{"formula": "zinc-blende InP", "sg": "F-43m", "case": "F on P's site, neutral, F relaxed off the site, like an interstitial beside a vacancy, 1e20 defects/cm³", "xc": "PBEsol (partly with r²SCAN force constants) + T-matrix and Boltzmann transport", "remark": "the same calculation in r2SCAN missed its lab check; rough, as an atom is too loosely held to be harmonic", "phonon thermal conductivity kph at 300 K for a Casimir length of 20 nm [W/mK]": 2.90, "phonon thermal conductivity kph at 300 K for a Casimir length of 100 nm [W/mK]": 4.81, "phonon thermal conductivity kph at 300 K for a Casimir length of 1000 nm [W/mK]": 7.11}
{"formula": "decomposition of surface-bound MoO2Br to surface-bound MoO2 and bromine adatom on Mo(111)", "xc": "optB88-vdW//rev-vdW-DF2", "remark": "the same calculation in rev-vdW-DF2 missed its lab check", "intrinsic activation energy of the surface step, from the adsorbed reactant [eV]": 0.18}
{"formula": "Si-O bond-breaking step in wet etching of Ga silicate by aqueous HF2⁻ (cluster model Si(OH)3-OGa(OH)2(H2O))", "case": "3 added explicit waters, c(etchant) = 1 mol/L, along the associative path", "xc": "ωB97M-V/SMD//B3LYP-D4", "remark": "this method missed its lab check; includes the metal's uptake of water; the metal may hold too few waters; forms with a further bridge, which can be much lower, were left out", "Gibbs free energy of the reactant complex relative to the separated reactants at 25 °C [kJ mol⁻¹]": -8.1, "ΔG of the first intermediate (adduct) vs. separated reactants at 25 °C [kJ mol⁻¹]": 26.6, "ΔG‡ of TS2 (2 H transfers) measured from the separated reactants at 25 °C [kJ mol⁻¹]": 29.3, "G_rel of intermediate 2 (adduct, 25 °C, reference: reactants at infinite separation) [kJ mol⁻¹]": 2.6, "free energy at 25 °C of the third activated complex (cleavage of the Si-O bond) with the separated reactants taken as zero [kJ mol⁻¹]": 12.8, "Gibbs free energy change from the separated reactants to the product complex at 25 °C [kJ mol⁻¹]": -13.6}
{"formula": "PtSrGe", "sg": "P213, No. 198", "case": "r2SCAN-relaxed structure", "xc": "r2SCAN", "resistivity–mean free path product, constant-λ approximation [×10⁻¹⁶ Ω m²]": 41.3}
{"formula": "β-Si3N4", "sg": "P63/m", "case": "Hf migration by the interstitial mechanism, path: the lowest for long-range travel along one line, charge +2", "xc": "r2SCAN", "remark": "the supercell may bias an open shell's anisotropy; not checked against measurements", "activation energy for migration under hydrostatic strain, volume change -1.5% [eV]": 0.638, "activation energy for migration under hydrostatic strain, volume change +1.5% [eV]": 0.659, "migration barrier Em (ε_biaxial = -2%, (001) plane) [eV]": 0.772, "migration barrier Em (ε_biaxial = +2%, (001) plane) [eV]": 0.519, "migration energy at -1% strain under uniaxial stress along [100], most favorable orientation [eV]": 0.615, "migration energy at +1% strain under uniaxial stress along [100], most favorable orientation [eV]": 0.569}
{"formula": "2H-MoS2", "case": "interstitial H atom, 2H polytype, at the measured lattice, charge +1, C3v symmetry, local vibrational mode: the 2nd highest of 2, a bend or wag of H across its bond to S, 2-fold degenerate", "xc": "PBEsol", "harmonic frequency ω [cm^-1]": 504}
{"formula": "the reaction Co(NO)* → Co* + NO* on Co(0001)", "xc": "r²SCAN+rVV10//rev-vdW-DF2", "remark": "this method puts whole depositions too far uphill; a ligand is bound by another atom than usual", "energy of reaction with all species adsorbed separately [eV]": -0.04}
{"formula": "one V atom on free-standing monolayer h-BN with a four-atom hole (one B and its three neighbours)", "case": "where it lands, in a periodic sheet of 68 atoms", "xc": "r²SCAN+rVV10", "top filled electronic level, measured from the vacuum level on the side where the atom sits [eV]": -3.50, "E_LUMO − E_vac (atom side) [eV]": -2.52}